Computed values

| crystal | space group | case | method | result |
|---|---|---|---|---|
| K$_{2}$MnCr$_{2}$S$_{6}$ | C2/m, No. 12 | double counting: following, kelvin: 600 | r2SCAN+DMFT at 600 K, paramagnetic | paramagnetic DMFT band gap 1.6 eV; max. long-lived local moment m$_{z}$ (DMFT, PM phase) 3.17 Bohr magnetons; highest DMFT-calculated instantaneous local moment along the quantization axis 3.38 Bohr magnetons |
| YGeTe4 | Cmc21 | (021) surface | r2SCAN+rVV10 | surface formation energy 0.24 J m⁻² |
| Na$_{3}$CuTe$_{2}$ | Pnma, No. 62 | - | strained cells' levels (r2SCAN, without spin-orbit coupling) | DP constant for holes 2.6 eV |
| InGaS$_{3}$(11$\bar{2}$0) surface | P6$_{1}$, No. 169 | - | r2SCAN+rVV10 | surface formation energy 0.56 J m⁻² |
| Ba2ZnN2 | I4/mmm | - | B3LYP | ΔE$_{f}$ -0.54 eV atom⁻¹ |
| GaSiTe$_{3}$ | P$\bar{3}$1m, No. 162 | - | r2SCAN+rVV10 | ΔE$_{f}$ -0.19 eV atom⁻¹ |
| Ag2In2TeS3 | C2 | (001) surface | DFT-r2SCAN | surface formation energy 0.35 J m⁻² |
| Tm$_{2}$Hg(101) surface | Pnma, No. 62 | - | r2SCAN+rVV10 | surface formation energy 1.47 J m⁻² |
| ZnMnSi$_{2}$O$_{6}$(010) surface | C2/c, No. 15 | - | r2SCAN+U | surface formation energy 0.87 J m⁻² |
| SrPd$_{4}$As$_{2}$ | P4$_{2}$/mnm, No. 136 | - | DFT-r2SCAN | shear modulus μ 43 GPa; tensile modulus 114 GPa |
| Ag3Al | P63/mmc | - | DFT-r2SCAN | atomic volume 16.6 Å^3/atom |
| Ca$_{2}$HgCdSe$_{4}$ | I$\bar{4}$2m, No. 121 | - | r2SCAN+rVV10 | magnetization M 0.00 Bohr magnetons per atom |
| HgSnAs$_{2}$ | I$\bar{4}$2d, No. 122 | - | HSE06+D3 | magnetization M 0.00 Bohr magnetons per atom |
| ThTi2O6 | C2/c | gap: HSE06, wavelength: 589, thickness: 500 | DFT-r2SCAN | calculated Kane energy parameter of the lowest vertical band-to-band transition 0.07 eV |
| ordered Ge$_{0.25}$Si$_{0.75}$ | P$\bar{4}$m2, No. 115 | - | G0W0@r2SCAN (with r2SCAN's spin-orbit coupling added) | calculated lowest direct G₀W₀ quasiparticle gap including SOC 1.31 eV; calculated offset of the smallest direct gap above the band gap in G0W0 with SOC 0.28 eV |
| Zr$_{2}$TiN$_{2}$(010) surface | C2/m, No. 12 | - | DFT-r2SCAN | surface formation energy 1.69 J m⁻² |